compound  space group  system  method  surface energy [J/m2]
Sc4TiTaC5  Cm, no. 8  (1 3 1) face  r2SCAN  1.48
RbAlTe2  I-42d, no. 122  (2 1 1) face  r²SCAN+rVV10  0.41